Q: What does DFT-PBEsol give for a Sr_Y center (site 3 of 3) in MgY₂Zn₃ [P3̄m1] (1 in every 12 substituted)?
A: The density of electronic states g(E) within roughly 0.4 eV on either side of the Fermi level is 0.523 states/eV per atom.

Task: estimate the PET-MAD-S 1.6 (machine-learned potential) result for SrAu3Sn2 [C2/m].
Answer: bulk modulus 55 GPa

Q: What does PET-OMAD-S (machine-learned potential) give for an In_Si center (site 2 of 3) in La₂TiIr₃Si₄ [C222] (1 in every 12 substituted)?
A: The substitution energy is 1.6 eV.

Q: What does DFT-PBEsol give for Ba₅Ga₅Si [P6̄m2] (remark: doubtful)?
A: The density of electronic states g(E) within roughly 0.4 eV on either side of the Fermi level is 0.421 states/eV per atom.

Task: estimate the HSEsol result for a (010)-oriented surface of MgBe₂Se₃ [Cc] (thickness t = 5.8 Å).
Answer: calculated direct gap Eg,dir 3.361 eV

Task: estimate the DFT (LDA) result for a (110)-oriented surface of MgZrPdCu [F4̄3m] (thickness t = 9.1 Å).
Answer: density of electronic states g(E) within roughly 0.2 eV on either side of the Fermi level 0.814 states/eV per atom

Q: What does DFT-PBEsol give for an In_Zn center in Ba₄Au₃Zn [Pmm2] (1 in every 4 substituted)?
A: The density of electronic states g(E) within roughly 0.4 eV on either side of the Fermi level is 0.732 states/eV per atom.

Task: estimate the LAK result for a (010)-oriented surface of MgPb₂Sn₂Se₅ [Imm2] (thickness t = 12.0 Å) (remark: doubtful: it includes the strain energy of another functional's geometry).
Answer: surface energy γ 0.0 J/m^2

Q: What does DFT-PBEsol give for Li3Ba2TaN4 [C2/c]?
A: The reciprocal of the direction-averaged inverse hole effective mass is 1.713 m_0.

Task: estimate the optB88-vdW result for a neutral Mg_In center in Mg₂InN [R3̄m] (28-atom host supercell).
Answer: density of electronic states g(E) within roughly 0.4 eV on either side of the Fermi level 0.243 states/eV per atom

Task: estimate the DFT-r2SCAN result for a Ba_Sc center (8-fold site) in Sc₅Si₃ [P6₃/mcm] (1 in every 20 substituted).
Answer: density of electronic states g(E) within roughly 0.4 eV on either side of the Fermi level 0.582 states/eV per atom

Task: estimate the DFT-HSE06 result for Se substituting for Ru in Ca2Ru2O7 [I41/amd] (1 in 8) (remark: doubtful: the run may have ended in a false, metastable or unconverged electronic or spin state).
Answer: substitution energy 0.0 eV

Task: estimate the DFT-r2SCAN result for a Co_Nb center in lithium niobite (LiNbO₂) (25% Co substitution) (remark: doubtful: the moment doesn't fit the electron count, so bands are partly filled on this k-mesh).
Answer: M_tot per cell 3.724 Bohr magnetons and largest local spin magnetic moment μ_spin 2.881 Bohr magnetons

Q: What does optB88-vdW give for Ga substituting for Al (next to 6 Al and 6 Rh) in Rh2Al5 [P63/mmc] (1 in 20)?
A: The density of electronic states g(E) within roughly 0.4 eV on either side of the Fermi level is 0.182 states/eV per atom.

Task: estimate the TASK result for the (111) surface of Rb2TaCl6 [Fm-3m] (23.0 Å film).
Answer: WF 2.9 eV

Task: estimate the rVV10 result for In₄Se₅S₃ [Cm].
Answer: arithmetic mean of the Voigt and Reuss shear moduli 14.38 GPa, Young's modulus (Voigt–Reuss–Hill average) 38.04 GPa, highest zone-center phonon frequency of the computed cell 342.9 1/cm, E_mix (ref. InSe₂ and InS₂, both C2/m) 12.87 meV atom⁻¹ and Voigt-Reuss-Hill Poisson ratio ν_VRH 0.323